Calculated properties

amorphous In-Ga-Zn oxide (In:Ga:Zn = 3:2:1), Zn atom (bonded to 4 O at 1.89 to 2.02 Å), defect-free, quenched sample 2
functional: r2SCAN meta-GGA
remark: such values missed their lab check; a learned potential made the glass; the sign means little, as η is near 1
quadrupole coupling C_Q of ⁶⁷Zn: 17.8 MHz
field-gradient asymmetry η: 0.90